r2SCAN predicts that As1 Cu1 N1 U1 (P4/nmm) has a CIE L* of 77, a CIELAB a* of 3, a CIELAB b* of 8 and a metric chroma C*_ab of 9.

r2SCAN gives La3NiRh (C2/m) a CIE L* of 78, a CIELAB a* of 0.00, a CIELAB b* of 5 and a metric chroma C*_ab of 5.

r2SCAN gives Ga3 Pt1 Ru2 (Cmmm) a CIE L* of 74, a CIELAB a* of -2, a CIELAB b* of 3 and a metric chroma C*_ab of 3.

r2SCAN predicts that ZrNiAl-type HfRuP has a CIE L* of 77, a CIELAB a* of -1, a CIELAB b* of 2 and a metric chroma C*_ab of 2.

r2SCAN gives Au1 Pt8 (Immm) a CIE L* of 89, a CIELAB a* of 0.00, a CIELAB b* of 4 and a metric chroma C*_ab of 4.

r2SCAN gives Ta4 Ti1 W1 (C2/m) a CIE L* of 74, a CIELAB a* of 4, a CIELAB b* of 1 and a metric chroma C*_ab of 4.

r2SCAN predicts that Cu2 La1 Zn10 (Fmmm) has a CIE L* of 87, a CIELAB a* of -1, a CIELAB b* of 1 and a metric chroma C*_ab of 1.

r2SCAN gives Pd2CuZn3 (P-3m1) a CIE L* of 87, a CIELAB a* of 5, a CIELAB b* of 23 and a metric chroma C*_ab of 24.

r2SCAN gives B2 Er1 Ir3 (P6/mmm) a CIE L* of 80, a CIELAB a* of -3, a CIELAB b* of 9 and a metric chroma C*_ab of 10.

r2SCAN predicts that Sr2Pd2Sn (Fdd2) has a CIE L* of 78, a CIELAB a* of 3, a CIELAB b* of 7 and a metric chroma C*_ab of 8.

r2SCAN predicts that Ta5Ru (P4/mmm) has a CIE L* of 80, a CIELAB a* of 1, a CIELAB b* of 4 and a metric chroma C*_ab of 4.

r2SCAN gives Ca1 La2 Zn2 (Cmcm) a CIE L* of 84, a CIELAB a* of -2, a CIELAB b* of 2 and a metric chroma C*_ab of 2.